Q: What does DD-PBE0 on HSE06 geometries give for a Liᵢ-Li_Ga pair in hexagonal GaN (charge 0, spin 1/2, about Cs symmetry, nucleus: Ga with 4 N at 1.91 to 1.97 Å and 1 Li at 2.62 Å, 1.97 Å from the atom with the most spin, mean of 2 alike) (remark: the isotropic part lacks core polarization)?
A: The isotropic hyperfine parameter a(⁶⁹Ga) is -88.4 MHz and the axial hyperfine coupling constant b of ⁶⁹Ga (with A∥ = a + 2b) is 2.06 MHz.